First-principles data

1. rhombohedral In2ScAlN4 (R3m): PET-OMat-S (machine-learned potential) modulus of rigidity (Hill average) 104.3 GPa, Young's modulus (Voigt–Reuss–Hill average) 263.6 GPa, elastic tensor component C11 344.9 GPa, elastic tensor component C12 130.2 GPa, elastic tensor component C13 83.66 GPa, elastic tensor component C33 387.2 GPa
2. monoclinic MoCr3O8 (P2/m): PET-OMat-S (machine-learned potential) modulus of rigidity (Hill average) 90.67 GPa, Young's modulus (Voigt–Reuss–Hill average) 234.7 GPa, Hill-averaged Poisson ratio 0.294, longitudinal sound velocity vl (polycrystalline) 7.898 km/s, aggregate shear-wave velocity VS 4.264 km/s, θD from the mean sound velocity 646.2 K